DFT results

Calculations on NiTa2Cl12 [P-1] with rVV10 (remark: doubtful) yield a directionally averaged hole effective mass (harmonic mean) of 3.615 m_0.
Calculations on tetragonal Mn7CuO8 [P4/mmm] with MACE-MPA-0 (machine-learned potential) (remark: not the ground state) yield a C44 of 71.35 GPa, a polycrystalline Poisson's ratio ν (Hill average) of 0.374, a polycrystalline P-wave velocity of 6.272 km s⁻¹, an isotropic aggregate V_S of 2.812 km s⁻¹ and a θ_D from elastic constants of 419.0 K.
With PBEsol, we obtain for monoclinic Hf3Zr2N4 [C2/m] (under biaxial strain of +2.4% in the (001) plane, other dimensions fixed) a DOS near E_F (about ±0.2 eV) of 0.420 states/eV per atom, an energy relative to the unstrained structure of 23.64 meV atom⁻¹ and a mean in-plane stress (negative in compression) of 11.76 GPa.
Calculations on trigonal Ni7Ge2Si2 [P3m1] (pressure: 6 GPa) with PBEsol yield a DOS near E_F (about ±0.4 eV) of 0.495 states/eV per atom.
With r2SCAN, we obtain for rhombohedral Cd3S2Se [R3m] an isotropic shear modulus μ (Hill approximation) of 16.20 GPa, a VRH-averaged elastic modulus E of 44.39 GPa, a C11 of 80.28 GPa, a C12 of 48.73 GPa and a C13 of 41.41 GPa.
Calculations on YScH2ClI3 [P3m1] with r2SCAN yield a calculated min. direct gap of 2.424 eV.
With LDA, we obtain for tetragonal ScTiFe2 [P4/mmm] a DOS near E_F (about ±0.2 eV) of 0.892 states/eV per atom, an average Fermi velocity of 2.973 10⁵ m/s, a spin polarization near E_F of -32.46 % and a maximum atom-resolved spin moment of 0.257 μB.
Calculations on tetragonal BaSrSnS4 [I4mm] with HSE06 yield a calculated min. direct gap of 1.679 eV.